According to r2SCAN+rVV10, an isolated slab with 6 metal-atom layers built from bulk ferroelectric Pca21 HfO₂ in the (001) orientation (unpassivated film, in-plane lattice biaxially strained by +1.5%, c is the polar axis, surface names follow its pre-relaxation polarization) (remark: not checked against measurements; the film left that phase as it relaxed, and what it became depends on the search; the k-mesh can miss a band edge) has an IE (positive polar face) of 7.29 eV, an ionisation energy at the polarisation's negative face of 7.29 eV, an Eea (positively polarised face) of 3.09 eV, an electron affinity of the negative polar surface of 3.09 eV and a computed band gap (counting any surface states) of 4.19 eV.
At the r2SCAN+rVV10 level, a free-standing ZrO₂ slab (parent phase: tetragonal P42/nmc, orientation: (101), cation layers: 5) ((a, b, c) = (3.6, 3.6, 5.2) Å for indexing, 2:1 F-for-O exchange on both faces, 1 O replaced per face per 45 Å² cell) (remark: the same calculation in HSE06 missed its lab check; the k-mesh can miss a band edge) shows an ionisation energy from the bulk band edge (mean of both faces) of 8.37 eV.